Computed values

At the GGA-PBE level, monoclinic Ga<sub>2</sub>Al<sub>3</sub>P<sub>2</sub>As<sub>3</sub> in Cm shows a shortest center-to-vertex distance in the P coordination polyhedron of 2.388 Å and a longest P–neighbour distance in the first coordination sphere of 2.405 Å.
According to GGA-PBEsol, monoclinic GaB<sub>4</sub>P<sub>5</sub> in Cm has a shortest center-to-vertex distance in the P coordination polyhedron of 1.951 Å and a longest P–neighbour distance in the first coordination sphere of 2.012 Å.
At the DFT-LDA level, Ga3Al3N2P4 in Cm shows a shortest center-to-vertex distance in the P coordination polyhedron of 2.246 Å and a longest P–neighbour distance in the first coordination sphere of 2.429 Å.
At the GGA-PBEsol level, beta-Mg<sub>2</sub>P<sub>2</sub>O<sub>7</sub> shows a shortest center-to-vertex distance in the P coordination polyhedron of 1.530 Å and a longest P–neighbour distance in the first coordination sphere of 1.579 Å.
According to GGA-PBEsol, monoclinic Rb<sub>2</sub>AgPO<sub>4</sub> in P2<sub>1</sub>/m has a shortest center-to-vertex distance in the P coordination polyhedron of 1.550 Å and a longest P–neighbour distance in the first coordination sphere of 1.570 Å.
At the GGA-PBEsol level, B4N3P in Cm shows a shortest center-to-vertex distance in the P coordination polyhedron of 1.798 Å and a longest P–neighbour distance in the first coordination sphere of 1.858 Å.